{"compound": "Cu (copper)", "space_group": "Fm-3m", "system": "adsorbed atomic Br on the (111) surface, non-reconstructed (332) vicinal, 11.7 Å terraces separated by close-packed type-B steps with triangular microfacets, Br at the step in 2-fold coordination with edge Cu, Br–Br spacing 7.6 Å along the step", "method": "PBEsol", "remark": "not checked against measurements", "energy relative to the most stable terrace site [eV]": -0.22}